Calculated properties

C7H5N in Pc by r²SCAN+rVV10 => average atomic basin volume of carbon from Bader analysis 11.9 Å3, average atomic basin volume of hydrogen from Bader analysis 6.3 Å3, average atomic basin volume of nitrogen from Bader analysis 15.6 Å3
SrPdAs in P63/mmc by DFT (r2SCAN) => average atomic basin volume of strontium from Bader analysis 19.1 Å3, average atomic basin volume of palladium from Bader analysis 24.6 Å3, average atomic basin volume of arsenic from Bader analysis 27.5 Å3
Ni2PtSe6 in C2/m by r²SCAN+rVV10 => average atomic basin volume of nickel from Bader analysis 10.6 Å3, average atomic basin volume of platinum from Bader analysis 17.6 Å3, average atomic basin volume of selenium from Bader analysis 22.0 Å3
CuNiHf4Sb2 in Pm by DFT (r2SCAN) => average atomic basin volume of hafnium from Bader analysis 15.8 Å3, average atomic basin volume of nickel from Bader analysis 18.6 Å3, average atomic basin volume of copper from Bader analysis 18.7 Å3, average atomic basin volume of antimony from Bader analysis 27.3 Å3
PbB4S7 in Pmn21 by DFT (r2SCAN) => average atomic basin volume of lead from Bader analysis 24.2 Å3, average atomic basin volume of boron from Bader analysis 3.8 Å3, average atomic basin volume of sulfur from Bader analysis 22.4 Å3
Tl2BaTiS4 in Pmn21 by r²SCAN+rVV10 => average atomic basin volume of thallium from Bader analysis 31.7 Å3, average atomic basin volume of barium from Bader analysis 29.6 Å3, average atomic basin volume of titanium from Bader analysis 10.4 Å3, average atomic basin volume of sulfur from Bader analysis 35.1 Å3
AuGdKSe3 in Cmcm by r²SCAN+rVV10 => average atomic basin volume of potassium from Bader analysis 20.9 Å3, average atomic basin volume of gadolinium from Bader analysis 16.8 Å3, average atomic basin volume of gold from Bader analysis 23.6 Å3, average atomic basin volume of selenium from Bader analysis 33.3 Å3
Ti2Rh2In in P4/mbm by DFT (r2SCAN) => average atomic basin volume of titanium from Bader analysis 10.0 Å3, average atomic basin volume of rhodium from Bader analysis 20.6 Å3, average atomic basin volume of indium from Bader analysis 20.2 Å3
BiSc2S in R3m by DFT (r2SCAN) => average atomic basin volume of scandium from Bader analysis 12.2 Å3, average atomic basin volume of bismuth from Bader analysis 36.5 Å3, average atomic basin volume of sulfur from Bader analysis 26.4 Å3
Ga2PtMg6 in P-62m by DFT (r2SCAN) => average atomic basin volume of magnesium from Bader analysis 7.2 Å3, average atomic basin volume of platinum from Bader analysis 45.9 Å3, average atomic basin volume of gallium from Bader analysis 41.3 Å3
IrMnZrHf in F-43m by DFT (r2SCAN) => average atomic basin volume of hafnium from Bader analysis 13.2 Å3, average atomic basin volume of zirconium from Bader analysis 12.8 Å3, average atomic basin volume of manganese from Bader analysis 15.7 Å3, average atomic basin volume of iridium from Bader analysis 25.2 Å3
GdAuIn in P-62m by DFT (r2SCAN) => average atomic basin volume of gadolinium from Bader analysis 18.4 Å3, average atomic basin volume of gold from Bader analysis 28.3 Å3, average atomic basin volume of indium from Bader analysis 23.1 Å3
Mo2KBr11 in P-1 by r²SCAN+U+rVV10 => average atomic basin volume of potassium from Bader analysis 22.0 Å3, average atomic basin volume of molybdenum from Bader analysis 13.3 Å3, average atomic basin volume of bromine from Bader analysis 33.1 Å3
GaCd2Pt in P63/mmc by DFT (r2SCAN) => average atomic basin volume of platinum from Bader analysis 22.5 Å3, average atomic basin volume of cadmium from Bader analysis 18.1 Å3, average atomic basin volume of gallium from Bader analysis 15.4 Å3
SnEuF7 in P21/c by DFT (r2SCAN) => average atomic basin volume of europium from Bader analysis 14.3 Å3, average atomic basin volume of tin from Bader analysis 9.2 Å3, average atomic basin volume of fluorine from Bader analysis 15.4 Å3
Ga7Zn3 in C2/m by DFT (r2SCAN) => average atomic basin volume of zinc from Bader analysis 15.7 Å3, average atomic basin volume of gallium from Bader analysis 17.9 Å3
NaRb2I3 in Immm by r²SCAN+rVV10 => average atomic basin volume of rubidium from Bader analysis 29.8 Å3, average atomic basin volume of sodium from Bader analysis 11.4 Å3, average atomic basin volume of iodine from Bader analysis 62.2 Å3
Tl3Yb8 in P-1 by DFT (r2SCAN) => average atomic basin volume of ytterbium from Bader analysis 23.6 Å3, average atomic basin volume of thallium from Bader analysis 48.8 Å3
Bi2InNaRb2 in Ibam by r²SCAN+rVV10 => average atomic basin volume of rubidium from Bader analysis 33.4 Å3, average atomic basin volume of sodium from Bader analysis 11.1 Å3, average atomic basin volume of indium from Bader analysis 27.7 Å3, average atomic basin volume of bismuth from Bader analysis 60.7 Å3
MgHfN2 in Pnma by DFT (r2SCAN) => average atomic basin volume of magnesium from Bader analysis 5.0 Å3, average atomic basin volume of hafnium from Bader analysis 11.6 Å3, average atomic basin volume of nitrogen from Bader analysis 17.7 Å3
Cu2Ag2F7 in Cm by r²SCAN+U => average atomic basin volume of silver from Bader analysis 17.8 Å3, average atomic basin volume of copper from Bader analysis 10.6 Å3, average atomic basin volume of fluorine from Bader analysis 13.3 Å3
Al2ZnMg8 in Immm by DFT (r2SCAN) => average atomic basin volume of magnesium from Bader analysis 8.8 Å3, average atomic basin volume of zinc from Bader analysis 48.7 Å3, average atomic basin volume of aluminum from Bader analysis 54.3 Å3
Sc4AsTe2S in P2/m by DFT (r2SCAN) => average atomic basin volume of scandium from Bader analysis 11.7 Å3, average atomic basin volume of arsenic from Bader analysis 30.5 Å3, average atomic basin volume of tellurium from Bader analysis 36.4 Å3, average atomic basin volume of sulfur from Bader analysis 26.7 Å3
Ni4CaO8 in R-3m by r²SCAN+U => average atomic basin volume of calcium from Bader analysis 13.3 Å3, average atomic basin volume of nickel from Bader analysis 7.2 Å3, average atomic basin volume of oxygen from Bader analysis 13.4 Å3
RuLiF6 in R-3 by DFT (r2SCAN) => average atomic basin volume of lithium from Bader analysis 3.0 Å3, average atomic basin volume of ruthenium from Bader analysis 9.3 Å3, average atomic basin volume of fluorine from Bader analysis 14.4 Å3
Sc3Zr2Si3 in P63/mcm by DFT (r2SCAN) => average atomic basin volume of scandium from Bader analysis 13.5 Å3, average atomic basin volume of zirconium from Bader analysis 15.5 Å3, average atomic basin volume of silicon from Bader analysis 27.7 Å3
HfGeSe6 in C2/m by r²SCAN+rVV10 => average atomic basin volume of hafnium from Bader analysis 12.6 Å3, average atomic basin volume of germanium from Bader analysis 17.9 Å3, average atomic basin volume of selenium from Bader analysis 27.9 Å3
InNb3P6O24 in R3 by DFT (r2SCAN) => average atomic basin volume of indium from Bader analysis 10.9 Å3, average atomic basin volume of niobium from Bader analysis 8.8 Å3, average atomic basin volume of phosphorus from Bader analysis 2.8 Å3, average atomic basin volume of oxygen from Bader analysis 16.5 Å3
ZnF3 in Pm-3m by DFT (r2SCAN) => average atomic basin volume of zinc from Bader analysis 7.0 Å3, average atomic basin volume of fluorine from Bader analysis 14.5 Å3
CaCm2H8 in Immm by DFT (r2SCAN) => average atomic basin volume of calcium from Bader analysis 12.7 Å3, mean Bader volume per curium atom 18.2 Å3, average atomic basin volume of hydrogen from Bader analysis 7.9 Å3
MnCaO2 in P4/mmm by r²SCAN+U => average atomic basin volume of calcium from Bader analysis 10.6 Å3, average atomic basin volume of manganese from Bader analysis 10.8 Å3, average atomic basin volume of oxygen from Bader analysis 14.0 Å3
Pt3Li2Sb2 in R3m by DFT (r2SCAN) => average atomic basin volume of lithium from Bader analysis 3.3 Å3, average atomic basin volume of platinum from Bader analysis 23.7 Å3, average atomic basin volume of antimony from Bader analysis 21.8 Å3